Simulation summary

* silver niobium oxide Ag₂NbO₃ (P2₁/c, #14): r²SCAN+rVV10 formation energy per atom -1.76 eV/atom
* Gd2Co7-type La₂Co₇: r²SCAN formation energy per atom 0.06 eV/atom
* Y2Cu5Bi (P4/mmm): r²SCAN formation energy per atom -0.14 eV/atom
* copper gallium oxide Cu₅GaO₄ (P2₁/c, #14): r²SCAN formation energy per atom -0.84 eV/atom
* copper(II) chloride (I4₁/a, #88): r²SCAN+U formation energy per atom -0.72 eV/atom [experiment: CuCl2 (C2/m): formation enthalpy = -220.1 kJ/mol (298 K)]
* AgGeSiTe₄ (P2/c, #13): r²SCAN+rVV10 formation energy per atom -0.02 eV/atom
* gold aluminum tungsten oxide AuAlWO₆ (P-1, #2): r²SCAN formation energy per atom -1.91 eV/atom
* Fe2WO6 (Pbcn): r²SCAN+U formation energy per atom -1.91 eV/atom
* MgSi₂O₅ (Pmmn, #59): HSE06 formation energy per atom -2.65 eV/atom
* calcium scandium oxide Ca₂Sc₂O₅ (C2/m, #12): r²SCAN formation energy per atom -3.54 eV/atom
* yttrium nickel niobium oxide YNiNbO₅ (Pbam, #55): r²SCAN+U formation energy per atom -2.86 eV/atom
* gallium rhodium fluoride GaRhF₆ (P-42₁m, #113): r²SCAN formation energy per atom -2.32 eV/atom
* NiBSb₂ (P2/m, #10): r²SCAN+rVV10 formation energy per atom 0.01 eV/atom
* CaMnO(AsO₄) (C2/c, #15): r²SCAN formation energy per atom -2.22 eV/atom
* MgZr(BO3)2 (C2/c): r²SCAN formation energy per atom -3.02 eV/atom
* platinum(III) oxide (P2/m, #10): r²SCAN formation energy per atom -0.52 eV/atom